VASP (PBEsol with hybrid band edges) run on 4H-SiC, doped with 10^20.7 cm⁻³ Al, grown at 1800 °C with anion share 0.7 finished: log10 p (cm^-3) = 17.66, E_A − E_V = 0.354 eV, supersaturation Δμ = 0.588 eV